DFT results

With r2SCAN, we obtain for monoclinic TlZrS₂F [P2₁/m] a hole effective mass along [001] of 0.29 m_e, a hole effective mass along b of 1.0 m_e and a mh* normal to the bc plane of 9.5 m_e.
Calculations on BaPtH4 [Immm] with r2SCAN yield a hole effective mass along b of 0.62 m_e, a hole eff. mass (a direction) of 0.98 m_e and a hole effective mass along [001] of 0.99 m_e.